First-principles data

Task: estimate the r2SCAN+D4 result for Mg2TeS (space group Cm) (remark: doubtful: it includes the strain energy of another functional's geometry).
Answer: energy of mixing ΔE_mix (reference states: MgTe and MgS, both in space group F-43m) 34.44 meV per atom

Q: What does AM05 give for Mg4TeS3 (space group P-43m)?
A: The energy of mixing ΔE_mix (reference states: MgTe and MgS, both in space group F-43m) is 43.26 meV per atom.